First-principles data

| compound | space group | system | method | remark | result |
|---|---|---|---|---|---|
| hexagonal HfPdSb | P-62m, #189 | (0001) biaxial strain, ε = +0.5% | BLYP | - | calculated electronic band gap 0.00 eV |
| rhombohedral GaCoF6 | R-3, #148 | at 2.5 GPa | r²SCAN | - | electronic DOS in a window of about ±0.2 eV centered on the Fermi energy 0.638 states/eV per atom; spin polarization ratio near the Fermi energy -100 %; maximum local spin moment 3.244 μB |
| PdAg | Pmmn | - | r2SCAN+rVV10 | - | average Fermi velocity 4.619 10⁵ m/s |
| tetragonal AgIn2PSe2 | I-4m2, #119 | - | PBEsol | - | ΔEf -0.31 eV per atom |
| trigonal Hf2TeSe6 | P-31m, #162 | - | LDA | - | calculated minimum direct band gap 1.352 eV |
| tetragonal Ba3V2O7 | I4/mmm, #139 | AFM, alternating (110) planes | r²SCAN | - | electronic DOS in a window of about ±0.4 eV centered on the Fermi energy 0.388 states/eV per atom; maximum local spin moment 0.762 μB; energy difference E − EFM (reference initialized as FM) 111.6 meV per V atom |
| Cr2TaNbC4 | R3m | R3m order with 30% unlike pairs | GAM | doubtful: it includes the strain energy of another functional's geometry | ΔEf 0.34 eV per atom |
| chalcopyrite CdSnAs2 | - | (001) biaxial strain, ε = +3% | PBEsol | - | E_strained − E_unstrained 9.558 meV per atom; ⟨σ∥⟩ (tension positive) 1.810 GPa |
| orthorhombic TaMoRh8 | Cmmm, #65 | (001) biaxial strain, ε = +1% | r²SCAN | - | cell volume per atom 14.4 A^3/atom |
| cubic Re3Ir | Pm-3m, #221 | lattice fixed to that of Mn3Ir | BEEF-vdW | - | calculated electronic band gap 0.00 eV |
| NaCl-type NpP | - | - | PBEsol | - | net magnetic moment μ 1.80 Bohr magnetons per atom |
| tetragonal Rb2TeO2F4 | I4/m, #87 | - | PBEsol | - | reflectance R at λ = 589 nm 5.586 %; RI at 589 nm 1.619; extinction coefficient k at 589 nm 0.000; RI at 193 nm 1.519 |
| orthorhombic Hg3ZnS2Se2 | Cmm2, #35 | ε_[100] = -1%, uniaxial | r2SCANh | - | calculated electronic band gap 0.59 eV |
| trigonal Mn2N | P-31m, #162 | - | MACE-MPA-0 (machine-learned potential) | without LO-TO splitting | highest phonon wavenumber at q = 0 (without LO–TO splitting) 477 1/cm |
| tetragonal Pb2SnZn2Se5 | I4mm, #107 | - | HSE06 | - | calculated minimum direct band gap 1.311 eV |
| Cs2NaScCl6 double perovskite | - | (001) biaxial strain, ε = +2% | PBEsol | - | E_strained − E_unstrained 3.146 meV per atom; ⟨σ∥⟩ (tension positive) 0.840 GPa |